formula	space group	case	theory	smallest-magnitude principal value of the ¹³C hyperfine tensor [MHz]	intermediate-magnitude principal value of the ¹³C hyperfine tensor [MHz]	A(¹³C) principal value (largest in magnitude) [MHz]	core contribution to A_iso(¹³C) [MHz]
4H-SiC	P63mc	interstitial Ni, 4H polytype, charge +2, spin 1, about C3v symmetry, nucleus: C with 4 Si at 1.88 to 1.90 Å, 5.0 Å from the atom with the most spin, mean of 6 alike	HSE06	1.18	1.26	2.12	-0.16